{"compound": "the reaction RhCp(CO)2* → Rh(cyclo[CCHCHCHCH])(CO)2* + H* on Rh(211) precovered with 7.3 CO per nm²", "system": "1.78 nm² cell", "method": "r2SCAN+rVV10//rev-vdW-DF2", "remark": "the same calculation in rev-vdW-DF2 missed its lab check on clean surfaces' barriers; the barrier may be too high, as the path starts above the reactants' lowest state; the clean surface was searched harder than the layer; the slab's lower magnetic state isn't used", "transition-state destabilisation relative to the clean surface, both energies referenced to the gas (positive = less stable) [eV]": 1.86}
{"compound": "diamond cubic Si", "space_group": "Fd-3m", "system": "Zn on Si's site next to interstitial Cr, charge -1, spin 5/2, about C3v symmetry, nucleus: Si with 3 Si at 2.34 to 2.38 Å, 1 Zn at 2.45 Å and 1 Cr at 2.68 Å, 2.68 Å from the atom with the most spin, mean of 3 alike", "method": "r2SCAN on HSE06 geometries", "remark": "rough, as it's sensitive to the k-mesh; the isotropic part lacks core polarization", "²⁹Si Fermi contact term [MHz]": 4.80, "anisotropic part b of the silicon-29 hyperfine interaction (where A∥ = a + 2b) [MHz]": -1.90}
{"compound": "first transition state in the aqueous cleavage of the Si-N bond of Si(NH2)F2-NHSiH3 (a cluster model of silicon nitride) by F⁻ with NH4⁺", "system": "3 further explicit waters, etchant at 1 mol/L, its parts already together, associative path; at this point: Si-F forms", "method": "B3LYP-D4/C-PCM", "remark": "the vibrations don't confirm a saddle", "r(Si–N_leaving) [Å]": 1.690, "absolute value of the imaginary frequency [cm^-1]": 15, "forming Si–F bond distance [Å]": 2.754, "angle between the forming bond and the leaving-group bond [degrees]": 77}
{"compound": "low quartz (SiO2)", "system": "Na interstitial paired with a N substitutional on O, minimum-energy configuration at every charge state", "method": "HSE06", "remark": "the supercell may bias an open shell's anisotropy; not checked against measurements", "formation energy relative to the unstrained crystal at -1.5% hydrostatic volume strain, charge +1, Fermi energy at the valence band edge [meV]": 54, "formation energy relative to the unstrained crystal at +1.5% hydrostatic volume strain, charge +1, Fermi energy at the valence band edge [meV]": -45, "change in defect formation energy at -2% biaxial strain in the (001) plane for charge state +1, with the Fermi level at the VBM [meV]": 182, "change in defect formation energy at +2% biaxial strain in the (001) plane for charge state +1, with the Fermi level at the VBM [meV]": -125, "strain-induced shift in formation energy for the lowest-energy defect orientation, uniaxial stress along [100], -1% strain, q = +1, EF = E_VBM [meV]": 8, "strain-induced shift in formation energy for the lowest-energy defect orientation, uniaxial stress along [100], +1% strain, q = +1, EF = E_VBM [meV]": -52}